1. amorphous Si3N4 with 4.3 NH2 and 4.3 NH per 100 Å² of surface, reaction N-H* + Hf(NMe2)4 → N-Hf(NMe2)3* + HNMe2 (Hf(NMe2)4 = tetrakis(dimethylamido)hafnium) at a full inhibitor layer of CF3COOH (bound by CF3COOH + NH2* → C2O2F3* + NH3; 3.4 per nm²), lateral cell area 1.16 nm², under 10 Pa of gas: transition-state theory on optB88-vdW//r2SCAN+rVV10 (remark: not checked against measurements; its edge-sharing tetrahedra may be unusually reactive; one patch of a glass that a learned potential made; the slab has a lower form; with estimated vibrations) Arrhenius activation energy of the reaction from the adsorbed state (250 °C) 1.45 eV, log10 of the rate constant of the reaction from the adsorbed state in s⁻¹ (250 °C) -4.7, log10 of the reaction probability per collision (250 °C) -14.6
2. amorphous Al2O3 film surface with an areal OH density of 7.2/nm², reaction O-H* + MoO2Cl2 → O-MoO2Cl* + HCl at a full inhibitor layer of hexamethyldisilazane (bound by SiMe3(NHSiMe3) + H* → SiC3H9* + SiC3H11N; 2.7 per nm²), less one molecule per cell,, lateral cell area 1.11 nm², under 10 Pa of gas: transition-state theory on ωB97M-V//r2SCAN+rVV10 (remark: not checked against measurements; one patch of a glass that a learned potential made; the slab has a lower form; with estimated vibrations) Arrhenius activation energy of the reaction from the adsorbed state (400 °C) 1.31 eV, log10 of the rate constant of the reaction from the adsorbed state in s⁻¹ (400 °C) 3.4, log10 of the reverse rate constant in s⁻¹ (400 °C) 7.5, Arrhenius activation energy of desorption of the gaseous product (400 °C) 0.34 eV, log10 of the rate constant of desorption of the gaseous product in s⁻¹ (400 °C) 13.0, log10 of the reaction probability per collision (400 °C) -5.0
3. methylated amorphous SiO2 (a model of SiOCH), with 2.8 Si-CH3 and 1.4 OH per nm², reaction OH* + CF3COOH → O2CCF3* + H2O, 1.45 nm² cell, gas at 10 Pa: transition-state theory on rev-vdW-DF2//r2SCAN+rVV10 (remark: this method missed its lab check on sticking probabilities; one patch of a glass that a learned potential made; the slab may have a lower form) Arrhenius activation energy of the reaction from the adsorbed state (250 °C) 1.05 eV, log10 of the rate constant of the reaction from the adsorbed state in s⁻¹ (250 °C) 2.1, log10 of the reverse rate constant in s⁻¹ (250 °C) 5.2, log10 of the reaction probability per collision (250 °C) -9.1
4. clean Cu(111) surface, reaction BuNH2 → C4H10N* + H* (by C-H scission; BuNH2 = butylamine), lateral cell area 0.88 nm², under 10 Pa of gas: transition-state theory on r2SCAN+rVV10 (remark: this method missed its lab check on sticking probabilities) Arrhenius activation energy of the reaction from the adsorbed state (250 °C) 1.14 eV, log10 of the prefactor of the reaction from the adsorbed state in s⁻¹ (250 °C) 13.5, log10 of the rate constant of the reaction from the adsorbed state in s⁻¹ (250 °C) 2.5, log10 of the reaction probability per collision (250 °C) -4.1
5. amorphous HfO2 film surface with an areal OH density of 6.7/nm², reaction O-H* + HfCp2Me2 → O-Hf(C5H5)2Me* + CH4 (HfCp2Me2 = bis(cyclopentadienyl)dimethylhafnium) at a full inhibitor layer of (dimethylamino)trimethylsilane (bound by SiMe3(NMe2) + H* → SiC3H9* + C2H7N; 2.5 per nm²), less one molecule per cell,, lateral cell area 1.19 nm², under 10 Pa of gas: transition-state theory on optB88-vdW//r2SCAN+rVV10 (remark: not checked against measurements; one patch of a glass that a learned potential made; with estimated vibrations) Arrhenius activation energy of the reaction from the adsorbed state (250 °C) 1.16 eV, log10 of the rate constant of the reaction from the adsorbed state in s⁻¹ (250 °C) 0.0, log10 of the reverse rate constant in s⁻¹ (250 °C) -6.7, log10 of the reaction probability per collision (250 °C) -6.5
6. amorphous TiO2 film surface with an areal OH density of 4.1/nm², reaction Ru(tmm)(CO)3 → Ru(tmm)(CO)2* + CO (Ru(tmm)(CO)3 = tricarbonyl(trimethylenemethane)ruthenium) at a full inhibitor layer of acetylacetone (enol) (bound by Hacac + OH* → C5H7O2* + H2O; 2.0 per nm²), less one molecule per cell,, lateral cell area 1.46 nm², under 10 Pa of gas: transition-state theory on HSE06-D3(BJ)//r2SCAN+rVV10 (remark: not checked against measurements; from a constrained structure, not a true saddle; one patch of a glass that a learned potential made; with estimated vibrations) Arrhenius activation energy of the reaction from the adsorbed state (250 °C) 1.87 eV, log10 of the rate constant of the reaction from the adsorbed state in s⁻¹ (250 °C) -5.3, log10 of the reverse rate constant in s⁻¹ (250 °C) 5.3, log10 of the reaction probability per collision (250 °C) -15.5
7. clean Ru(0001) surface, reaction HfCp2Me2 → C12H15Hf* + H* (by C-H scission; HfCp2Me2 = bis(cyclopentadienyl)dimethylhafnium) at a full inhibitor layer of pyridine (bound by pyridine → pyridine*; 2.5 per nm²), less one molecule per cell,, lateral cell area 1.57 nm², under 10 Pa of gas: transition-state theory on r2SCAN+rVV10 (remark: not checked against measurements; with estimated vibrations) Arrhenius activation energy of the reaction from the adsorbed state (250 °C) 0.44 eV, log10 of the prefactor of the reaction from the adsorbed state in s⁻¹ (250 °C) 13.1, log10 of the rate constant of the reaction from the adsorbed state in s⁻¹ (250 °C) 8.9, log10 of the reverse rate constant in s⁻¹ (250 °C) 2.9, log10 of the reaction probability per collision (250 °C) 0.0
8. bare W(110), reaction Mo(NtBu)2(NMe2)2 → Mo(NtBu)2(NMe2)* + NMe2* (Mo(NtBu)2(NMe2)2 = bis(tert-butylimido)bis(dimethylamido)molybdenum) at a full inhibitor layer of acetylacetone (enol) (bound by Hacac → C5H7O2* + ½ H2; 2.7 per nm²), less one molecule per cell,, 1.48 nm² cell, gas at 10 Pa: transition-state theory on optB88-vdW//r2SCAN+rVV10 (remark: not checked against measurements; its electronic state is in doubt; with estimated vibrations) Arrhenius activation energy of the reaction from the adsorbed state (250 °C) 0.62 eV, log10 of the rate constant of the reaction from the adsorbed state in s⁻¹ (250 °C) 7.1, log10 of the forward rate per site in s⁻¹, ignoring the reverse reaction (250 °C) -8.3
9. pristine TiN(100), reaction Ru(tmm)(CO)3 → Ru(tmm)(CO)2* + CO* (Ru(tmm)(CO)3 = tricarbonyl(trimethylenemethane)ruthenium) at a full inhibitor layer of trimethoxy(propyl)silane (bound by Si(nPr)(OMe)3 → SiC5H13O2* + CH3O*; 1.7 per nm²), less one molecule per cell,, lateral cell area 1.78 nm², under 10 Pa of gas: transition-state theory on optB88-vdW//r2SCAN+rVV10 (remark: not checked against measurements; with estimated vibrations) Arrhenius activation energy of the reaction from the adsorbed state (250 °C) 0.92 eV, log10 of the rate constant of the reaction from the adsorbed state in s⁻¹ (250 °C) 4.2, log10 of the reverse rate constant in s⁻¹ (250 °C) 9.1, log10 of the forward rate per site in s⁻¹, ignoring the reverse reaction (250 °C) 3.6